Computed values

formula, space group, case, functional, computed band gap Eg [eV]
Pd2BiTe, P-6m2, +1.2% uniaxial strain along [1-100], LDA, 0.00